Task: estimate the r²SCAN+rVV10 result for Sc3TlO [#221].
Answer: shear modulus 71 GPa and Young's modulus 176 GPa

Q: What does DFT-r2SCAN give for the (20-21) surface of Li4MgHg [P-3m1]?
A: The work function is 3.0 eV.

Task: estimate the RPBE result for the (001) surface of Mn4Fe3Al [Immm].
Answer: adsorption energy of O by RPBE -1.34 eV, adsorption energy of C by RPBE 0.62 eV and adsorption energy of C less that of O by RPBE 1.96 eV

Task: estimate the r²SCAN+rVV10 result for Ba4GeAs4(210) surface [#218] (remark: may be polar).
Answer: surface energy 0.7 J/m²

Task: estimate the DFT-r2SCAN result for GdBiO3 [#148].
Answer: volume 16 Å³ per atom

Q: What does DFT-r2SCAN give for Y2HgTl(111) surface [#225]?
A: The work function is 3.5 eV.

Q: What does QSGW with the vertex give for InTeS [P21/c]?
A: The band gap by QSGW with the vertex is 0.71 eV and the least direct gap by QSGW with the vertex is 1.22 eV.

Task: estimate the DFT-r2SCAN result for the (112) facet of koutekite (Cu5As2).
Answer: surface energy 0.6 J/m²